Calculated properties

crystal	symmetry	method	enthalpy of formation [eV atom⁻¹]
MnB₄	P2₁/c	r²SCAN0	0.10